OFR2 predicts that Ti3GeN (No. 63) has a mean density of states in a window of roughly ±0.4 eV centred on EF of 0.549 states/eV per atom.

PBEsol predicts that TiAlB4 (No. 191) (2 + 2 superlattice) has a mean density of states in a window of roughly ±0.4 eV centred on EF of 0.203 states/eV per atom.

PBEsol predicts that Nb2SnSiAs2 (P-4m2) (1 + 1 superlattice) has a mean density of states in a window of roughly ±0.4 eV centred on EF of 0.295 states/eV per atom.

LDA predicts that Co4Al3Si (No. 123) has a mean density of states in a window of roughly ±0.4 eV centred on EF of 0.607 states/eV per atom, a spin polarisation in the vicinity of the Fermi level of 2.45 % and a largest atomic spin magnetic moment of 0.214 μB.